crystal, symmetry, case, method, remark, result
Ia-3 In2O3 containing 1.9×10²¹ P atoms/cm³ in place of 6.25% of the In atoms, -, "neutral dopants periodically arranged on sites of symmetry 2 with 6-fold oxygen coordination, undoped lattice constants from r2SCAN, SOC omitted", HSE06 on r2SCAN geometries, "not checked against measurements; the host is distorted throughout the cell; its carriers just fill a band of the ordered array, and might be free in a random alloy", "calculated average energy of the dopant-induced band in the gap above Ev 0.25 eV; calculated bottom of the impurity band in the band gap, measured from the valence band maximum 0.09 eV; calculated E_max(in-gap impurity band) − Ev 0.47 eV; in-gap impurity band filling 100 %; degree of localisation on P of the impurity band in the gap 0.0 %; degree of localisation of the in-gap impurity band on the atoms neighbouring P 41 %"
amorphous Ga-Zn-O with Ga:Zn = 1:5, -, "O atom (bonded to 1 Ga and 2 Zn at 1.84 to 1.95 Å), defect-free quenched configuration #4", r²SCAN, such values missed their lab check; a learned potential made the glass, ¹⁷O NMR quadrupolar coupling parameter C_Q 5.27 MHz; electric field gradient asymmetry parameter 0.30
SnF4 (bulk), I4/mmm, etch reaction SnF4(s) + 4 C2H6(g) → Sn(C2H5)4(g) + 4 HF(g), RPBE//r2SCAN+rVV10, only r2SCAN+rVV10 has a lab check's verdict, "overall reaction energy, normalized per atom removed 3.85 eV"
"reactant complex for abstraction by Cl from Sc(N(CH3)2)3 in the gas phase, yielding Sc(CH3NCH2)(N(CH3)2)2 and HCl", -, doublet spin state, PBE0-D3(BJ)//ωB97X-D3(BJ), not checked against measurements, H − H(separated reactants) at 298 K -323.4 kJ mol⁻¹
CdTe (cadmium telluride), -, "substitutional Zn on the Cd site, in the q = 0 charge state", r²SCAN, "such values missed their lab check, which had only other elements", "initial-state Te 3d BE shift vs. the perfect crystal (avg. of 4 atoms, 2.7 Å from defect center) 0.05 eV; initial-state Cd 3d BE shift vs. the perfect crystal (avg. of 11 atoms, 4.6 Å from defect center) 0.00 eV; initial-state Te 3d BE shift vs. the perfect crystal (avg. of 4 atoms, 5.4 Å from defect center) -0.01 eV"
"substitutional hydrogen on an oxygen site, H_O, in amorphous indium gallium magnesium oxide (In:Ga:Mg = 1:1:1)", -, -, HSE, "a learned potential made the glass; not checked against measurements; the RPA puts such levels lower in energy; some of its traps are shallow in r2SCAN, and may ionise in a larger cell", "site-to-site standard deviation of the +1/-1 thermodynamic transition level 0.29 eV; SD of the (+1/-1) CTL over sites, with any downhill hop taken in both charge states 0.27 eV"
α-cristobalite SiO2(101) bearing 4.9 single silanols per nm² plus 2.5 added HF per nm², -, "one impact of a neutral 50 eV Ar atom, polar angle 0°, aim 0.1 Å from highest Si, trajectory clearing F at 0.4 Å above the top by 0.65 Å and Si at 1.1 Å below the top by 0.10 Å, T_slab = 0 K", r2SCAN molecular dynamics, "the total energy wasn't well conserved; one trajectory, not a mean", max. recoil energy (target Si atoms) 3.59 eV; max. recoil energy (target O atoms) 6.36 eV; max. recoil energy (target H atoms) 0.38 eV; max. recoil energy (target F atoms) 23.74 eV
"aminated monoclinic HfO2(001), with 3.8 bridging NH2 and 3.8 bridging OH per nm²", -, "band of the bend of OH bonded to three Hf (the higher in wavenumber of 2 such; one mode per cell) at the reacting site after the step N-H* + HfCl4 → N-HfCl3* + HCl, 1.1 nm² cell", rev-vdW-DF2, such values missed their lab check in r2SCAN+rVV10; the product may have lower forms, harmonic wavenumber 985 1/cm
Co at the Σ3 (112)[1-10] symmetric tilt grain boundary in fcc Rh, -, one solute atom per 0.71 nm², GGA-PBEsol, only its sign in r2SCAN was checked against measurements, "Rice-Wang ΔW_sep per solute, most favorable free-surface site on either side of the fracture (< 0 embrittling) -0.04 eV"
reaction Zr(CH3)Cp2Cl* → ZrCp2Cl* + CH3* on Al-terminated D023-ZrAl3(110), -, -, harmonic transition-state theory on rev-vdW-DF2, "this method missed its lab check on barriers; only an estimate, as no saddle converged", log10 of the forward rate coefficient in s⁻¹ at 200 °C 6.0; log10 of the forward rate coefficient in s⁻¹ at 300 °C 7.2; log10 of the forward rate coefficient in s⁻¹ at 400 °C 8.0; log10 of the backward rate constant in site⁻¹ s⁻¹ at 300 °C and unit coverages 1.0
bixbyite Y2O3, -, "complex of substitutional Al on the Y site and substitutional Al on the Y site, charge 0, C1 symmetry, local vibrational mode: the 2nd highest of 3, mainly a stretch of O-Al", PBEsol at r2SCAN's lattice, "its lab check passed, but had no case like this; the structure may be metastable in r2SCAN; may lie within the host's longitudinal optical band", harmonic wavenumber 615 1/cm
clean Cu(111) surface, -, "band of the S-C stretch of CH2 bonded to C and S (one mode per cell) at the reacting site after the step EtSH → SEt* + H* (EtSH dissociates at a bond to H), simulation cell of 0.9 nm²", rev-vdW-DF2, such values missed their lab check in r2SCAN+rVV10; the product may have lower forms, harmonic wavenumber 583 1/cm